amorphous SiO2 (low density), reaction Si-O + HCl → Si-Cl + H-O of one molecule with one Si-O bond, breaking one 1.62 Å bond, chosen for its low saddle-point energy, between an attacked Si with 4 O ligands and a leaving O linking 2 Si at an angle of 123° / r2SCAN on r2SCAN+rVV10 geometries (remark: not checked against measurements; the glass is a bond-switching model) / energy of the molecule beside the bond before it reacts (relative to the free gas and the empty glass) -0.17 eV
SiC (carborundum) (space group P6_3mc), substitutional Sc on the Si site at the C core of the vacancy Frank partial, 4H polytype, b = 1/4[0001], line direction ⟨11-20⟩, fault plane (0001), lowest-energy core found, one defect every 12.3 Å along the line / HSE06 on r2SCAN geometries (remark: the same calculation in r2SCAN missed its lab check in Si; the clean core has a lower form, which was corrected for) / binding energy to the dislocation (positive if they attract, charge -1) 2.42 eV / binding energy to the dislocation (positive if they attract, charge 0) 3.39 eV
the third transition state in the aqueous cleavage of the Si-C bond of Si(OH)2F-CH2SiH3 (a cluster model of SiC or SiCO) by NH2O⁻, 3 further explicit waters, etchant at 1 mol/L, associative path; at this point: Si-C breaks and H transfer / ωB97M-V/SMD//B3LYP-D4 / Si-C Wiberg bond order (bond to the leaving group) 0.26 / intrinsic atomic orbital charge on the central Si 1.82 e / intrinsic atomic orbital charge on the leaving C -1.14 e
reaction Ni(iPr-amd)2* → Ni(iPr-amd)* + iPr-amd* on Ni/Si-terminated NiSi(111) precovered with 2.6 Si per nm², 1.54 nm² cell, iPr-amd: N,N'-diisopropylacetamidinate / harmonic transition-state theory on optB88-vdW//rev-vdW-DF2 (remark: the same calculation in rev-vdW-DF2 missed its lab check on clean surfaces' barriers; the path may rise further; only an estimate, as no saddle converged; may be too fast, as any rise to the separated fragments isn't counted) / log10 of the reaction probability per collision from the gas (300 °C) 0.0
CoSi (cobalt monosilicide) (space group P2_13), free-standing (100) slab, 1.1 nm thick,, 20-atomic-layer slab, both sides Co/Si-terminated and cleaved 0.87 Å above the next Co/Si plane, top side covered by an ordered N overlayer (5.2 atoms nm⁻²), at 300 K, current parallel to the less conductive in-plane <100> axis / DFT-r2SCAN (remark: not checked against measurements; magnetic here, unlike the bulk, perhaps spuriously; functionals differ widely on its moments; the adsorbed layer is unstable against desorbing as molecules) / ballistic conductance per width 2.80 G₀/nm / ballistic conductance per cross-sectional area 0.198 ×10¹⁵ S/m² / ratio to the bulk's ballistic conductance per area 3.01 / ratio to the bulk's conductivity (at the same constant relaxation time) 3.12 / share of the ballistic conductance in the majority spin channel 52 % / ratio to the clean film's ballistic conductance (along the same crystal direction) 1.20
amorphous-phase GeSe2, reaction Se-Se + HBr → Se-Br + H-Se of one molecule with one Se-Se bond, at the bond site of the lowest-energy saddle point identified / r2SCAN+rVV10 (remark: barely checked against measurements; a learned potential made the glass; probably about 0.2 eV too low, to judge by coupled cluster on molecules) / activation barrier (from the molecule's lowest state beside the bond) 1.13 eV
clean hexagonal La2O3(0001) slab, ordered monolayer of the sulfonic acid C10H5F17O3S (R-SO3H → RSO3* + H*, R = 1H,1H,2H,2H-perfluorodecyl, H* on a surface anion), molecules packed at 3.74 per nm², 2 to a cell / rev-vdW-DF2 (remark: this kind of calculation missed its lab check; such changes were mostly too negative; includes a rearrangement of the surface) / change in work function on coating (the step in the vacuum level, with no band bending) 1.12 eV
O-vacancy defect near the interface between GeO2 and Ge(111), layer: amorphous GeO2, distance from interface 1: 2.3 Å, bonded atoms: 2 Ge / DFT-HSE06 (remark: one site in one model; one charge is only metastable; this method missed its lab check) / transition level above valence band of amorphous GeO2 (+2/0) 2.68 eV / transition level below conduction band of amorphous GeO2 (+2/0) 2.51 eV / transition level above valence band of Ge (+1/0) -0.91 eV / transition level below conduction band of Ge (+1/0) 1.57 eV / transition level above valence band of amorphous GeO2 (+1/0) 2.46 eV / transition level below conduction band of amorphous GeO2 (+1/0) 2.73 eV